First-principles data

Within GGA-PBEsol, a (110) slab of HgS (about 10 Å thick, with Te for the outermost S) (remark: doubtful: the gap is so narrow that the bands may be crossed or inverted) is found to have a calculated band gap Eg of 0.14 eV.